Formula & System & Method & Remark & Result \\
\hline
bare Ru(10-10) surface & ordered monolayer of the carboxylic acid C13H26O2 (R-COOH → RCOO* + ½ H2, R = dodecyl) & r2SCAN+rVV10 on rev-vdW-DF2 geometries & this kind of calculation missed its lab check & packing density with the lowest energy per molecule (out of 3.49 and 4.36) 4.36 molecules/nm² \\
bare Au(111) surface & ordered monolayer of the thiol C11H22S (R-SH → RS* + ½ H2, R = undec-10-enyl) & r2SCAN+rVV10 on rev-vdW-DF2 geometries & this kind of calculation missed its lab check; without the metal adatoms that real thiolates bind; without the herringbone reconstruction & packing density with the lowest energy per molecule (out of 3.92, 4.58 and 5.49) 3.92 molecules/nm² \\
bare Ni(111) surface & ordered monolayer of the amine C18H39N (R-NH2 → RNH2*, R = octadecyl) & BEEF-vdW on rev-vdW-DF2 geometries & this kind of calculation missed its lab check & packing density with the lowest energy per molecule (out of 3.85, 4.81 and 5.5) 3.85 molecules/nm² \\
H-terminated (111) face of diamond, one H on every top C atom & ordered monolayer of the alkyne C20H38 (C-H* + R-C≡CH → C-CH=CHR*, R = octadecyl) & rev-vdW-DF2 & this kind of calculation missed its lab check & packing density with the lowest energy per molecule (out of 3.65, 4.56 and 5.21) 5.21 molecules/nm² \\
bare Rh(111) surface & ordered monolayer of the alkyne C10H18 (R-C≡CH → RCC* + ½ H2, R = octyl) & rev-vdW-DF2 & this kind of calculation missed its lab check & packing density with the lowest energy per molecule (out of 4.02, 4.6 and 5.36) 4.02 molecules/nm² \\
bare rutile TiO2(110) & ordered monolayer of the thiol C2H6S (R-SH → RS* + H*, R = ethyl, H* on a surface anion) & BEEF-vdW on rev-vdW-DF2 geometries & this kind of calculation missed its lab check; sensitive to the slab's thickness; at one density or more, not every molecule is bonded to the surface; at one density or more, protons moved, so the layer isn't quite the equation's product & packing density with the lowest energy per molecule (out of 2.61, 3.49 and 5.23) 2.61 molecules/nm² \\
bare Cu(100) surface & ordered monolayer of the carboxylic acid C13H10O2 (R-COOH → RCOO* + ½ H2, R = biphenyl-4-yl) & r2SCAN+rVV10 on rev-vdW-DF2 geometries & this kind of calculation missed its lab check & packing density with the lowest energy per molecule (out of 3.94, 4.51 and 5.26) 4.51 molecules/nm² \\
H-passivated Ge(111) surface with one H per top-layer Ge & ordered monolayer of the alkene C10H20 (Ge-H* + R-CH=CH2 → Ge-CH2CH2R*, R = octyl) & r2SCAN+rVV10 on rev-vdW-DF2 geometries & this kind of calculation missed its lab check & packing density with the lowest energy per molecule (out of 3.61 and 4.81) 4.81 molecules/nm² \\
bare WC(0001), ending in W & ordered monolayer of the thiol C8H18S (R-SH → RS* + ½ H2, R = octyl) & BEEF-vdW on rev-vdW-DF2 geometries & this kind of calculation missed its lab check & packing density with the lowest energy per molecule (out of 3.9, 4.55 and 5.47) 3.90 molecules/nm² \\
bare Al(111) surface & ordered monolayer of the phosphonic acid C6H6F9O3P (R-PO(OH)2 → RPO3H* + ½ H2, R = 1H,1H,2H,2H-perfluorohexyl) & optB88-vdW on rev-vdW-DF2 geometries & this kind of calculation missed its lab check & packing density with the lowest energy per molecule (out of 2.42, 2.9 and 3.63) 3.63 molecules/nm² \\
bare W(110) surface & ordered monolayer of the carboxylic acid C9H18O2 (R-COOH → RCOO* + ½ H2, R = octyl) & optB88-vdW on rev-vdW-DF2 geometries & this kind of calculation missed its lab check; at one density or more, a carboxylate has bent over, and binds through its carbon too & packing density with the lowest energy per molecule (out of 3.54, 4.04 and 4.72) 3.54 molecules/nm² \\
bare (0001) surface of α-Al$_{2}$O$_{3}$ & ordered monolayer of the carboxylic acid C5H10O2 (R-COOH → RCOO* + H*, R = butyl, H* on a surface anion) & BEEF-vdW on rev-vdW-DF2 geometries & this kind of calculation missed its lab check & packing density with the lowest energy per molecule (out of 2.56, 3.41 and 5.11) 3.41 molecules/nm² \\
uncoated TiC(100) substrate & ordered monolayer of the thiol C18H38S (R-SH → RS* + ½ H2, R = octadecyl) & BEEF-vdW on rev-vdW-DF2 geometries & this kind of calculation missed its lab check & packing density with the lowest energy per molecule (out of 3.57, 4.29 and 5.36) 3.57 molecules/nm² \\
bare tetragonal SrTiO3(001), TiO2-ended & ordered monolayer of the carboxylic acid C19H38O2 (R-COOH → RCOO* + H*, R = octadecyl, H* on a surface anion) & r2SCAN+rVV10 on rev-vdW-DF2 geometries & this kind of calculation missed its lab check & packing density with the lowest energy per molecule (out of 3.3 and 4.95) 3.30 molecules/nm² \\
bare MgO(100) & ordered monolayer of the amine C18H39N (R-NH2 → RNH2*, R = octadecyl) & BEEF-vdW on rev-vdW-DF2 geometries & this kind of calculation missed its lab check & packing density with the lowest energy per molecule (out of 3.25, 3.79 and 4.55) 3.25 molecules/nm² \\
uncoated NiAl(110) substrate & ordered monolayer of the sulfonic acid C8H18O3S (R-SO3H → RSO3* + ½ H2, R = octyl) & BEEF-vdW on rev-vdW-DF2 geometries & this kind of calculation missed its lab check & packing density with the lowest energy per molecule (out of 3.46 and 4.33) 3.46 molecules/nm² \\
clean (001) surface of monoclinic HfO$_{2}$ & ordered monolayer of the thiol C7H8S (R-SH → RS* + H*, R = benzyl, H* on a surface anion) & r2SCAN+rVV10 on rev-vdW-DF2 geometries & this kind of calculation missed its lab check; at one density or more, includes a rearrangement of the surface & packing density with the lowest energy per molecule (out of 2.53 and 3.79) 2.53 molecules/nm² \\
bare RuAl(110) & ordered monolayer of the carboxylic acid C8H8O2 (R-COOH → RCOO* + ½ H2, R = benzyl) & optB88-vdW on rev-vdW-DF2 geometries & this kind of calculation missed its lab check; r2SCAN+rVV10's magnetism here may be an artefact; at one density or more, a ring has leant over, and binds through its carbons & packing density with the lowest energy per molecule (out of 3.19 and 3.99) 3.99 molecules/nm² \\
bare ZrN(100) & ordered monolayer of the thiol C12H26S (R-SH → RS* + ½ H2, R = dodecyl) & rev-vdW-DF2 & this kind of calculation missed its lab check & packing density with the lowest energy per molecule (out of 3.18, 3.82 and 4.77) 3.82 molecules/nm² \\
bare Co(0001) surface & ordered monolayer of the alcohol C18H38O (R-OH → RO* + ½ H2, R = octadecyl) & rev-vdW-DF2 & this kind of calculation missed its lab check & packing density with the lowest energy per molecule (out of 3.81, 4.76 and 5.44) 3.81 molecules/nm² \\
uncoated GaN(10-10) substrate & ordered monolayer of the alcohol C10H5F17O (R-OH → RO* + H*, R = 1H,1H,2H,2H-perfluorodecyl, H* on a surface anion) & r2SCAN+rVV10 on rev-vdW-DF2 geometries & this kind of calculation missed its lab check & packing density with the lowest energy per molecule (out of 2.03, 2.43 and 3.04) 2.03 molecules/nm² \\
β-Si3N4(0001) with 6.0 OH and 6.0 NH per nm² & ordered monolayer of the silanetriol C11H27NO3Si (O-H* + R-Si(OH)3 → O-Si(OH)2R* + H2O, R = 11-aminoundecyl) & rev-vdW-DF2 & this kind of calculation missed its lab check; the silanes aren't cross-linked & packing density with the lowest energy per molecule (out of 2 and 4) 2.00 molecules/nm² \\
clean (001) surface of monoclinic ZrO$_{2}$ & ordered monolayer of the phosphonic acid C18H39O3P (R-PO(OH)2 → RPO3H* + H*, R = octadecyl, H* on a surface anion) & BEEF-vdW on rev-vdW-DF2 geometries & this kind of calculation missed its lab check; at one density or more, includes a rearrangement of the surface; at one density or more, protons moved, so the layer isn't quite the equation's product & packing density with the lowest energy per molecule (out of 2.48 and 3.73) 3.73 molecules/nm² \\
bare Re(0001) surface & ordered monolayer of the amine C18H39N (R-NH2 → RNH2*, R = octadecyl) & r2SCAN+rVV10 on rev-vdW-DF2 geometries & this kind of calculation missed its lab check & packing density with the lowest energy per molecule (out of 3.81, 4.36 and 5.08) 3.81 molecules/nm² \\
clean wurtzite ZnO(10-10) slab & ordered monolayer of the thiol C12H23F3S (R-SH → RS* + H*, R = 12,12,12-trifluorododecyl, H* on a surface anion) & rev-vdW-DF2 & this kind of calculation missed its lab check & packing density with the lowest energy per molecule (out of 2.39, 2.98 and 3.98) 2.98 molecules/nm² \\
bare Ir(111) surface & ordered monolayer of the phosphonic acid C10H6F17O3P (R-PO(OH)2 → RPO3H* + ½ H2, R = 1H,1H,2H,2H-perfluorodecyl) & BEEF-vdW on rev-vdW-DF2 geometries & this kind of calculation missed its lab check & packing density with the lowest energy per molecule (out of 2.24, 2.62 and 3.14) 3.14 molecules/nm² \\